First-principles data

ZrRhP (space group Pnma) by LDA (remark: doubtful: it includes the strain energy of another functional's geometry) → formation energy per atom -1.4 eV/atom